When RuVTe3 [P21/m] is calculated with r²SCAN+rVV10, the E_f is -0.24 eV/atom.
We ran r2SCAN meta-GGA on A15 V3Ge [Pm-3n] (no spin) and found that its E_f is -0.38 eV/atom. In the lab, V3Ge (cubic, Pm-3n) shows a formation enthalpy of -141.2 kJ/mol (298 K).
When ZrSiPo [P4/nmm] is calculated with r2SCAN meta-GGA, the E_f is -0.71 eV/atom.
We ran r2SCAN meta-GGA on CoGa5U [P4/mmm] and found that its E_f is -0.38 eV/atom.
We ran r²SCAN+rVV10 on Cu2SSiTe3Zn [Cm] and found that its E_f is -0.29 eV/atom.
When Rh3Bi2S2 [C2/m] is calculated with r2SCAN meta-GGA, the E_f is -0.42 eV/atom.
We ran r2SCAN meta-GGA on V5Ge [P-3c1] and found that its E_f is -0.28 eV/atom.
When Ca2Pt3Sn5 [Pnma] is calculated with r2SCAN meta-GGA, the E_f is -0.77 eV/atom.